Computed values

PbTe [P63/mmc]
functional: LDA
lowest ω_opt(Γ) (< 0 if imaginary): 37.45 1/cm

Ti2Ru6B [Fm-3m]
functional: PBEsol
VRH Poisson's ratio: 0.318
v_L (polycrystal): 6.516 km/s
aggregate shear-wave velocity V_S: 3.366 km/s
Debye characteristic temperature from elastic data: 474.6 K